Calculated properties

Ni5Ga4Al (P4/mmm), (110) surface, 8.2 Å film / r²SCAN+rVV10 (remark: doubtful) / density of states within about 0.2 eV of the Fermi level: 0.562 states/eV per atom
Ta2W3(11-20) surface (No. 166), 9.0-Å-thick slab / DFT-r2SCAN / density of states within about 0.2 eV of the Fermi level: 0.655 states/eV per atom
Hf2TlC(10-10) surface (No. 194), 14.3-Å-thick slab / vdW-DF2 / density of states within about 0.2 eV of the Fermi level: 0.503 states/eV per atom
LaPdAuGe2 (P4/nmm), (100) surface, 8.8 Å film / DFT-HSE06 / density of states within about 0.2 eV of the Fermi level: 0.528 states/eV per atom
TiNb2Mo4Al(10-10) surface (No. 166), 5.2-Å-thick slab / DFT-PBEsol / density of states within about 0.2 eV of the Fermi level: 1.189 states/eV per atom
Ta2Ru3IrAl2(110) surface (No. 99), 6.5-Å-thick slab / DFT-r2SCAN / density of states within about 0.2 eV of the Fermi level: 0.582 states/eV per atom
β-technetium(III) chloride, isolated sheet, layer number N = 1 / DFT-r2SCAN / density of states within about 0.2 eV of the Fermi level: 0.752 states/eV per atom
Ru3CuAl2(10-10) surface (No. 164), 14.5-Å-thick slab / DFT-PBEsol / density of states within about 0.2 eV of the Fermi level: 0.860 states/eV per atom
CaIrSn3 (I4mm), (100) surface, 4.7 Å film / r²SCAN+SOC / density of states within about 0.2 eV of the Fermi level: 0.519 states/eV per atom
CaScHf2N4 (Imma), (110) surface, 4.6 Å film / r²SCAN+D3(BJ)-ATM / density of states within about 0.2 eV of the Fermi level: 0.361 states/eV per atom
La2O (No. 123) / BLYP / density of states within about 0.2 eV of the Fermi level: 0.985 states/eV per atom / mean Fermi velocity: 4.006 10⁵ m/s
Ti2WSi2, (101)-oriented slab, film thickness ~11 Å, plane indexed on the ordered lattice / SOGGA / density of states within about 0.2 eV of the Fermi level: 0.558 states/eV per atom
IrIn2 (I4/mcm), (101) surface, 12.8 Å film / HSEsol / density of states within about 0.2 eV of the Fermi level: 0.381 states/eV per atom
MoRu2Ni(100) surface (No. 44), 5.4-Å-thick slab / DFT-HSE06 / density of states within about 0.2 eV of the Fermi level: 0.812 states/eV per atom
Au2GeSb(11-20) surface (No. 166), 7.9-Å-thick slab / DFT-HSE06 / density of states within about 0.2 eV of the Fermi level: 0.375 states/eV per atom
CaTi2Ir2 (I4/mmm), (100) surface, 4.2 Å film / r²SCAN+SOC / density of states within about 0.2 eV of the Fermi level: 0.866 states/eV per atom
Pt3Pd2Zn4(11-20) surface (No. 164), 8.5-Å-thick slab / DFT-HSE06 / density of states within about 0.2 eV of the Fermi level: 0.241 states/eV per atom
Ba3O(110) surface (No. 67), 6.0-Å-thick slab / DFT-r2SCAN / density of states within about 0.2 eV of the Fermi level: 1.287 states/eV per atom
RhSn2 (I4/mcm), (101) surface, 4.2 Å film / BEEF-vdW / density of states within about 0.2 eV of the Fermi level: 0.648 states/eV per atom
NbMoN2(11-20) surface (No. 194), 7.2-Å-thick slab / DFT-PBEsol / density of states within about 0.2 eV of the Fermi level: 0.616 states/eV per atom
Pt5NiCu6(001) surface (No. 71), 17.1-Å-thick slab / DFT-r2SCAN (remark: doubtful: a missing or small moment may come from starting with too little spin, or none) / density of states within about 0.2 eV of the Fermi level: 1.007 states/eV per atom
Sr3Zn2Sn4, (110) film, about 9 Å thick (on the ordered crystal's own axes), with Pb for the outermost Sn / DFT-PBEsol / density of states within about 0.2 eV of the Fermi level: 0.523 states/eV per atom
Mo2SiGe3(010) surface (No. 8), 6.5-Å-thick slab / DFT-PBEsol / density of states within about 0.2 eV of the Fermi level: 0.739 states/eV per atom
V6Fe7 (R-3m), (10-11) surface, 11.8 Å film / DFT-PBEsol (remark: doubtful) / density of states within about 0.2 eV of the Fermi level: 1.402 states/eV per atom / spin polarisation near the Fermi level: -3.15 % / largest spin moment on one atom: 2.371 μB
NiSe (P42/mnm), (101) surface, 9.3 Å film / DFT (LDA) / density of states within about 0.2 eV of the Fermi level: 0.866 states/eV per atom
VNiGa (I4mm), (110) surface, 15.1 Å film / DFT-PBEsol / density of states within about 0.2 eV of the Fermi level: 0.852 states/eV per atom
Zr4PtGa (No. 97) / DFT-r2SCAN / density of states within about 0.2 eV of the Fermi level: 0.985 states/eV per atom
titanium trialuminide, (111)-oriented slab, thickness t ≈ 9 Å / DFT (LDA) / density of states within about 0.2 eV of the Fermi level: 0.434 states/eV per atom
Hf4BiAsP2(11-20) surface (No. 187), 9.3-Å-thick slab / HISS / density of states within about 0.2 eV of the Fermi level: 0.245 states/eV per atom
HfZrPd4In2 (P-6m2) / DFT-HSE06 / density of states within about 0.2 eV of the Fermi level: 0.489 states/eV per atom
SrCaAg2, (110)-oriented slab, ≈11 Å thick, Ca → Mg substitution at the outermost Ca sites / DFT-r2SCAN (remark: doubtful) / density of states within about 0.2 eV of the Fermi level: 0.491 states/eV per atom
Hf2ZrCN2(100) surface (No. 71), 9.7-Å-thick slab / optPBE-vdW / density of states within about 0.2 eV of the Fermi level: 0.445 states/eV per atom